First-principles data

Calculations on Cd2Sn2PSb3 (No. 5) with HSE06 yield a formation energy per atom of -0.10 eV per atom.
Calculations on La4Y2PSb5 (No. 2) with r2SCAN yield a formation energy per atom of -1.52 eV per atom.
With r2SCAN+SOC, we obtain for La2Rh2Pd (No. 127) (remark: doubtful: it includes the strain energy of another functional's geometry) a formation energy per atom of -0.72 eV per atom.
With r2SCAN+rVV10, we obtain for CoIn6Bi2 (P-62m) a formation energy per atom of 0.08 eV per atom.
With r2SCAN, we obtain for Ba8Cu5AuZn2 (Fmm2) (remark: doubtful: it relaxed to a cell whose proportions differ from the given one's by over 8%) a formation energy per atom of -0.13 eV per atom.
Calculations on Bi3SbS6 (No. 36) with HSE06 yield a formation energy per atom of -0.23 eV per atom.
Calculations on ZnHg2In3P3S3 (No. 8) with PBEsol yield a formation energy per atom of -0.30 eV per atom.
With HSE06, we obtain for In5GaNP4As (R3) a formation energy per atom of -0.26 eV per atom.